Simulation summary

At the DFT (r2SCAN) level, the hydrogen–silicon complex (H_i–Si_Al) in rhombohedral perovskite AlLaO3 (charge 0, atom: Si with 6 O at 1.72 to 1.84 Å, part of the defect) shows a ground-state partial charge on silicon from Bader analysis of 3.22 e.
According to HSE06 on r2SCAN geometries, an O atom (bonded to 3 In and 1 Ga; 3.34 Å from the defect) at an O vacancy holding one H (charge -1; as H on metal; the missing O was bonded to 2 In and 2 Zn; nearest metals In at 1.7 Å, In at 2.0 Å, Zn at 2.3 Å, Zn at 2.9 Å and Ga at 3.6 Å) in amorphous multicomponent oxide with In, Ga and Zn cations in a mole ratio of 5:1:3 (remark: such values missed their lab check; a learned potential made the glass; it may ionize in a larger cell; metals trap two of the electrons, and in HSE06 such forms are almost never as stable as charge +1) has a ¹⁷O quadrupole coupling constant (C_Q) of -2.77 MHz.
According to DFT (PBEsol), (Ga, La)-codoped w-AlN with Ga on 8.33% and La on 8.33% of cation sites (fully relaxed, one Al40Ga4La4N48 SQS, uniform switching through the layered hexagonal (P6_3/mmc) structure) (remark: not checked against measurements) has a polarisation switching barrier of 256.4 meV per formula unit, a ΔE between final and initial polarization states, E_final − E_initial, with dopants kept on their original sites of 4.8 meV per formula unit and a c-axis spontaneous polarization, half the polarization change on switching of 126.8 μC/cm².
At the RPBE//rev-vdW-DF2 level, AlCl3 adsorbed on the Al-terminated (100) face of RuAl after preadsorption of 11.2 CO species per nm² (surface cell area 1.07 nm²) (remark: the same calculation in rev-vdW-DF2 missed its lab check on clean surfaces; it may split as it lands; it binds differently on the clean surface) shows an adsorption energy relative to that on the clean surface (positive = destabilized) of 1.82 eV.
At the DFT (r2SCAN) level, a C vacancy with added 4 H near the interface of SiO2 on the polar faces of 4H-SiC (depth 3.8 Å in the 4H-SiC, SiO2 on Si-face (0001), interface 1) (remark: one site in one model; not checked against measurements) shows a ΔE_rxn of passivation by atom exchange with molecular H2 (< 0 if exothermic, mid-gap Fermi level in 4H-SiC) of -0.77 eV.
At the HSE06 on r2SCAN+rVV10 geometries level, (Mg, Zr)-codoped w-AlN with Mg on 8.33% and Zr on 8.33% of cation sites ((0001) film biaxially strained by +2%, one Al40Mg4Zr4N48 SQS, P reversal in 48 f.u., lowest path found, path unconstrained) (remark: not checked against measurements) shows a polarisation switching barrier of 69.2 meV per formula unit.
According to DFT (r2SCAN), an O atom (neighbours Ga at 1.92 Å (which has 5 O), Ga at 1.95 Å (3 O), In at 2.19 Å (6 O), In at 2.28 Å (6 O); 3.08 Å from the defect) at an O vacancy with one H 3.2 Å away (charge -1; as H on metal; the missing O was bonded to 2 In, 1 Ga and 1 Zn; the metals nearest to the vacant site are Ga at 1.5 Å, In at 1.9 Å, In at 2.1 Å, Ga at 3.7 Å and In at 3.8 Å) in amorphous In-Ga-Zn oxide (In:Ga:Zn = 4:1:1) (remark: not checked against measurements; a learned potential made the glass; it may ionize in a larger cell; metals trap two of the electrons, and in HSE06 such forms are almost never as stable as charge +1; includes a lasting rearrangement of the glass; without the cell's charged background, about 0.2 eV higher per unit of positive charge; with the core hole its sign may differ) has an initial-state O 1s core-level binding energy shift relative to the O average in the defect-free film of 0.71 eV and an initial-state chemical shift of the O 1s XPS binding energy from the same atom's defect-free value of 0.98 eV.
At the HISS level, substitutional zinc on the hafnium site in zircon-type HfO4Si (overall spin moment 2 μB when the defect charge is +2, 1 μB when it is +1) (remark: the same atoms are lower as another defect) shows a configuration-coordinate difference ΔQ between the q = +2 and q = +1 equilibrium geometries of 3.35 amu^½ Å and a max. atomic displacement, +2/+1 of 0.28 Å.